{"formula": "amorphous In-Zn mixed oxide with a molar In-to-Zn ratio of 1:5", "case": "Zn atom (bonded to 4 O at 1.92 to 2.08 Å), melt-quench model no. 3, without defects", "xc": "LAK on r2SCAN geometries", "remark": "such values missed their lab check; a learned potential made the glass", "⁶⁷Zn NQCC (C_Q) [MHz]": 22.5}